KBe3NiF9 (P-6c2) was studied in PBE+U, where its computed lowest unoccupied minus highest occupied band energy on the Brillouin-zone sampling grid (can exceed the band gap, 0 if smaller than 0.1 eV) equals 6.38 eV.
PrNi2Cd2Al8 (Cmcm) was studied in DFT (PBE) (remark: 4f levels left out), where its computed lowest unoccupied minus highest occupied band energy on the Brillouin-zone sampling grid (can exceed the band gap, 0 if smaller than 0.1 eV) equals 0.00 eV.
SiVP3 (Pnma) was studied in DFT (PBE), where its computed lowest unoccupied minus highest occupied band energy on the Brillouin-zone sampling grid (can exceed the band gap, 0 if smaller than 0.1 eV) equals 0.00 eV.
Within r2SCAN meta-GGA, FeTa2O6 (P42/mnm) is found to have a computed lowest unoccupied minus highest occupied band energy on the Brillouin-zone sampling grid (can exceed the band gap, 0 if smaller than 0.1 eV) of 0.86 eV.
Within r2SCAN meta-GGA, Cd2MnVO6 (Cmcm) is found to have a computed lowest unoccupied minus highest occupied band energy on the Brillouin-zone sampling grid (can exceed the band gap, 0 if smaller than 0.1 eV) of 0.77 eV.
Within PBE+U, V3Ag4ZnO8 (C2/m) is found to have a computed lowest unoccupied minus highest occupied band energy on the Brillouin-zone sampling grid (can exceed the band gap, 0 if smaller than 0.1 eV) of 0.96 eV.
Sr4Co2O7 (Cmce) was studied in r2SCAN meta-GGA, where its computed lowest unoccupied minus highest occupied band energy on the Brillouin-zone sampling grid (can exceed the band gap, 0 if smaller than 0.1 eV) equals 0.69 eV.
Within DFT (PBE), Tb2Mn3Ni9As7 (P-6) (remark: 4f levels left out) is found to have a computed lowest unoccupied minus highest occupied band energy on the Brillouin-zone sampling grid (can exceed the band gap, 0 if smaller than 0.1 eV) of 0.00 eV.
Within PBE+U, LuEuAu2In (P42/mnm) is found to have a computed lowest unoccupied minus highest occupied band energy on the Brillouin-zone sampling grid (can exceed the band gap, 0 if smaller than 0.1 eV) of 0.00 eV.
Ba4La2Fe6O13 (Fmmm) was studied in r2SCAN meta-GGA, where its computed lowest unoccupied minus highest occupied band energy on the Brillouin-zone sampling grid (can exceed the band gap, 0 if smaller than 0.1 eV) equals 0.64 eV.
Within r2SCAN meta-GGA, Mn4PtO5 (P2/m) is found to have a computed lowest unoccupied minus highest occupied band energy on the Brillouin-zone sampling grid (can exceed the band gap, 0 if smaller than 0.1 eV) of 0.00 eV.
Cs2CaV4O12 (P4/mmm) was studied in r2SCAN meta-GGA, where its computed lowest unoccupied minus highest occupied band energy on the Brillouin-zone sampling grid (can exceed the band gap, 0 if smaller than 0.1 eV) equals 2.70 eV.
Within PBE+U, La3SnVO8 (Cmcm) is found to have a computed lowest unoccupied minus highest occupied band energy on the Brillouin-zone sampling grid (can exceed the band gap, 0 if smaller than 0.1 eV) of 2.20 eV.
AgCr3O2F6 (P21/c) was studied in r2SCAN meta-GGA, where its computed lowest unoccupied minus highest occupied band energy on the Brillouin-zone sampling grid (can exceed the band gap, 0 if smaller than 0.1 eV) equals 1.35 eV.
Within DFT (PBE), W2MnGa12 (Cm) is found to have a computed lowest unoccupied minus highest occupied band energy on the Brillouin-zone sampling grid (can exceed the band gap, 0 if smaller than 0.1 eV) of 0.00 eV.
Bi4CrCo3O12 (R3) was studied in PBE+U, where its computed lowest unoccupied minus highest occupied band energy on the Brillouin-zone sampling grid (can exceed the band gap, 0 if smaller than 0.1 eV) equals 0.00 eV.
LiCrF5 (P21/c) was studied in PBE+U, where its computed lowest unoccupied minus highest occupied band energy on the Brillouin-zone sampling grid (can exceed the band gap, 0 if smaller than 0.1 eV) equals 1.98 eV.
Within PBE+U, KCo2O3 (R-3m) is found to have a computed lowest unoccupied minus highest occupied band energy on the Brillouin-zone sampling grid (can exceed the band gap, 0 if smaller than 0.1 eV) of 0.24 eV.
HoFeGa3 (P4/mmm) was studied in DFT (PBE) (remark: 4f levels left out), where its computed lowest unoccupied minus highest occupied band energy on the Brillouin-zone sampling grid (can exceed the band gap, 0 if smaller than 0.1 eV) equals 0.00 eV.
Within r2SCAN meta-GGA, Cs2VO3F (Pnma) is found to have a computed lowest unoccupied minus highest occupied band energy on the Brillouin-zone sampling grid (can exceed the band gap, 0 if smaller than 0.1 eV) of 3.89 eV.
Within DFT (PBE), YNi4P2 (P42/mnm) is found to have a computed lowest unoccupied minus highest occupied band energy on the Brillouin-zone sampling grid (can exceed the band gap, 0 if smaller than 0.1 eV) of 0.00 eV.
Within PBE+U, DyEu4Cd24 (I-43m) (remark: 4f levels left out) is found to have a computed lowest unoccupied minus highest occupied band energy on the Brillouin-zone sampling grid (can exceed the band gap, 0 if smaller than 0.1 eV) of 0.00 eV.
Na2ZnCoF7 (Ima2) was studied in r2SCAN meta-GGA, where its computed lowest unoccupied minus highest occupied band energy on the Brillouin-zone sampling grid (can exceed the band gap, 0 if smaller than 0.1 eV) equals 1.04 eV.
Within r2SCAN meta-GGA, NaAg2MnF6 (P21/c) is found to have a computed lowest unoccupied minus highest occupied band energy on the Brillouin-zone sampling grid (can exceed the band gap, 0 if smaller than 0.1 eV) of 0.99 eV.
Within PBE+U, GdNiHg2Ga2 (Cmcm) is found to have a computed lowest unoccupied minus highest occupied band energy on the Brillouin-zone sampling grid (can exceed the band gap, 0 if smaller than 0.1 eV) of 0.00 eV.
Within PBE+U, GdCo4C (P6/mmm) is found to have a computed lowest unoccupied minus highest occupied band energy on the Brillouin-zone sampling grid (can exceed the band gap, 0 if smaller than 0.1 eV) of 0.00 eV.
Na2Li6CrO6 (P63cm) was studied in r2SCAN meta-GGA, where its computed lowest unoccupied minus highest occupied band energy on the Brillouin-zone sampling grid (can exceed the band gap, 0 if smaller than 0.1 eV) equals 1.97 eV.
Y2CoAsO7 (Imma) was studied in r2SCAN meta-GGA, where its computed lowest unoccupied minus highest occupied band energy on the Brillouin-zone sampling grid (can exceed the band gap, 0 if smaller than 0.1 eV) equals 0.89 eV.
V2Fe7Pb4O17 (P1) was studied in r2SCAN meta-GGA, where its computed lowest unoccupied minus highest occupied band energy on the Brillouin-zone sampling grid (can exceed the band gap, 0 if smaller than 0.1 eV) equals 0.00 eV.
Within r2SCAN meta-GGA, Cu2CoO2F (P-3m1) is found to have a computed lowest unoccupied minus highest occupied band energy on the Brillouin-zone sampling grid (can exceed the band gap, 0 if smaller than 0.1 eV) of 0.00 eV.
eta-carbide Mo6Co6C was studied in DFT (PBE), where its computed lowest unoccupied minus highest occupied band energy on the Brillouin-zone sampling grid (can exceed the band gap, 0 if smaller than 0.1 eV) equals 0.00 eV.
Cu4NiF7 (F-43m) was studied in PBE+U, where its computed lowest unoccupied minus highest occupied band energy on the Brillouin-zone sampling grid (can exceed the band gap, 0 if smaller than 0.1 eV) equals 0.00 eV.